First-principles data

* Nb on Hf's site near the interface of amorphous HfO2 on amorphous SiO2, 0.2 Å into the amorphous HfO2 from interface 2, at a site bonded to 7 O: HISS (remark: one site in one model; not converged with the cell's size; the same calculation in HSE06 missed its lab check) transition level above valence band of amorphous HfO2 (0/-1) 4.75 eV
* Hf on Al's site near the interface of amorphous HfO2 on amorphous Al2O3, 2.1 Å into the amorphous Al2O3 from interface 1, at a site bonded to 5 O: HISS (remark: one site in one model; the glass itself may hold the carrier; the same calculation in HSE06 missed its lab check) transition level above valence band of amorphous HfO2 (+1/0) 6.06 eV